Calculated properties

DFT (PBEsol) gives Sc3Te2Se [P-3m1, No. 164] a density of states within about 0.2 eV of the Fermi energy of 0.757 states/eV per atom, a VRH shear modulus G of 35.46 GPa, a Young's modulus (Voigt–Reuss–Hill average) of 91.94 GPa, a c11 of 120.8 GPa, a c12 of 39.84 GPa and a c13 of 63.40 GPa.